Calculated properties

Crystal	Space group	Functional	Volume [Å³/atom]
MgGeSiO5	C2/c	HSE06	10.6
TcNd2N3	Immm, no. 71	r2SCAN+rVV10	14.6